{"formula": "Ca1 Ge1 Pd1 Zn2", "sg": "Imm2, orthorhombic", "xc": "r²SCAN", "interband part of Im ε(ω) at a photon energy of 0.5 eV": 55, "interband part of Im ε(ω) at a photon energy of 0.75 eV": 26, "interband part of Im ε(ω) at a photon energy of 1 eV": 24, "interband part of Im ε(ω) at a photon energy of 1.25 eV": 19, "interband part of Im ε(ω) at a photon energy of 1.5 eV": 16, "interband part of Im ε(ω) at a photon energy of 2 eV": 12}
{"formula": "Mg2 Pt3 Zn2", "sg": "C2/m, monoclinic", "xc": "r²SCAN", "interband part of Im ε(ω) at a photon energy of 0.5 eV": 90, "interband part of Im ε(ω) at a photon energy of 0.75 eV": 60, "interband part of Im ε(ω) at a photon energy of 1 eV": 32, "interband part of Im ε(ω) at a photon energy of 1.25 eV": 24, "interband part of Im ε(ω) at a photon energy of 1.5 eV": 18, "interband part of Im ε(ω) at a photon energy of 2 eV": 14}